DFT results

InTlGeCl3I3 (R3m) (-3% biaxial strain in the (0001) plane, other dimensions held) was studied in rev-vdW-DF2, where its E_strain equals 8.587 meV/atom and its half-trace of the in-plane stress tensor (compression negative) equals -1.402 GPa.
Ru2Y2GeSi (Pmn21) (+1.5% uniaxial strain along [100], other dimensions held) was studied in PET-OMat-S (machine-learned potential), where its E_strain equals 2.428 meV/atom and its longitudinal stress in uniaxial tension (+) or compression (−) equals 2.747 GPa.
Within PET-OMAD-S+D3(BJ) (machine-learned potential), wurtzite MgTe (P63mc) (+3% biaxial strain in the (10-10) plane) is found to have an E_strain of 8.987 meV/atom and a half-trace of the in-plane stress tensor (compression negative) of 1.539 GPa.
Within SevenNet-0+D3(BJ) (machine-learned potential), t-hafnia (+0.75% biaxial strain in the (001) plane) is found to have an E_strain of 2.141 meV/atom and a half-trace of the in-plane stress tensor (compression negative) of 4.145 GPa.
Zr2Cd2P3Cl3 (C2/m) (+3% uniaxial strain along [001], other dimensions held) was studied in PBE+D3(BJ), where its E_strain equals 5.884 meV/atom and its longitudinal stress in uniaxial tension (+) or compression (−) equals 2.750 GPa.
Within MACE-MPA-0 (machine-learned potential), Co2LaBaO6 (P4/mmm) (-1% biaxial strain in the (001) plane) is found to have an E_strain of 0.986 meV/atom and a half-trace of the in-plane stress tensor (compression negative) of -1.326 GPa.
HfTiNb2N4 (Pmm2) (+1.5% biaxial strain in the (001) plane) was studied in PET-MAD-S 1.6 (machine-learned potential), where its E_strain equals 6.491 meV/atom and its half-trace of the in-plane stress tensor (compression negative) equals 6.276 GPa.
A 2D slab of ordered W0.75Mo0.25S2 (+2% uniaxial strain in its plane, at right angles to a shortest lattice vector) was studied in GGA-PBEsol, where its E_strain equals 4.710 meV/atom and its uniaxial membrane stress (negative in compression) equals 2.722 N/m.
Within GGA-PBEsol, wurtzite cadmium sulphide (+1% biaxial strain in the (0001) plane) is found to have an E_strain of 1.209 meV/atom and a half-trace of the in-plane stress tensor (compression negative) of 0.943 GPa.
PbAg2Ba (R-3m) (-3% uniaxial strain along [0001], other dimensions held) was studied in GGA-PBE (remark: doubtful), where its E_strain equals 3.415 meV/atom.
Within GGA-PBEsol, ordered In0.375Al0.625Sb (Cm) (+3% biaxial strain in the (010) plane, other dimensions held) (remark: doubtful) is found to have an E_strain of 19.16 meV/atom.
In2GeSiO7 (Cm) (-2.25% biaxial strain in the (001) plane, other dimensions held) was studied in PET-MAD-S 1.6+D3(BJ) (machine-learned potential), where its E_strain equals 11.82 meV/atom and its half-trace of the in-plane stress tensor (compression negative) equals -6.827 GPa.